Calculated properties

compound  space group  case  theory  E$_f$ [eV/atom]  observed
AlIn$_5$Nb  Cmcm  -  r2SCAN  -0.05  -
Cu$_2$Ba$_3$O$_5$  P4/mmm  -  r2SCAN  -1.89  -
NiMnAl2O6  R3  -  r2SCAN+U  -2.47  -
Mg$_3$YP$_3$  P$\bar{3}$1m  -  r2SCAN+rVV10  -1.02  -
Mo$_3$AlN$_5$  Pca2$_1$  -  r2SCAN  -0.74  -
RhMg  P4/nmm  treated as non-magnetic  r2SCAN  -0.18  -
ZnGeF4  P21  -  r2SCAN  -2.37  -
CuGaGeP3  C2221  -  r2SCAN+rVV10  -0.22  -
Re$_4$La$_2$SrO$_{12}$  Pmm2  -  HSE06  -2.17  -
Ga$_2$GeO$_5$  Pnnm  -  r2SCAN  -1.97  -
Ni2Au2Se5  P2/m  -  r2SCAN+rVV10  -0.18  -
VInTe$_3$  P2$_1$/m  -  r2SCAN+rVV10  -0.48  -
TiCaC  P$\bar{3}$  -  r2SCAN  -0.46  -
RuMg  P4$_1$  -  r2SCAN  -0.07  -
W$_{10}$O$_3$N$_{15}$  P3m1  -  HSE06  -0.57  -
Ta$_3$SiBi$_2$  Cm  -  r2SCAN  -0.23  -
Ag$_3$Mg$_3$Sc$_4$  P6$_3$/mmc  -  r2SCAN  -0.10  -
Zr3Ti2Mn3  C2  -  r2SCAN  -0.08  -
VSnMgCuO$_6$  P2$_1$/c  -  r2SCAN+U  -2.03  -
rutile molybdenum(IV) oxide  -  -  r2SCAN+U  -2.05  formation enthalpy -1.879 eV/atom (tetragonal, TiO2 type, 298 K)
Cu$_3$Ti$_3$Sb$_4$  Fdd2  -  r2SCAN+rVV10  -0.13  -
Cu$_5$O$_4$  P2/m  -  r2SCAN+U  -0.69  -
TaNbSi2N6  P21  -  r2SCAN  -1.14  -
NbGe$_5$  P2/c  -  r2SCAN  -0.03  -